Simulation summary

1. tetragonal TiTa$_{5}$W$_{2}$ (I4/mmm): DFT-r2SCAN reflection dip wavelength λ$_{dip}$ 520 nm, R at the reflectance dip 45 %
2. tetragonal ordered SrCu$_{2}$As$_{1.5}$P$_{0.5}$ (P$\bar{4}$m2): DFT-r2SCAN interband ε$_{2}$ at 0.5 eV 52, interband ε$_{2}$ at 0.75 eV 30, interband ε$_{2}$ at 1 eV 14, interband ε$_{2}$ at 1.25 eV 6.1, interband ε$_{2}$ at 1.5 eV 4.7, interband ε$_{2}$ at 2 eV 3.6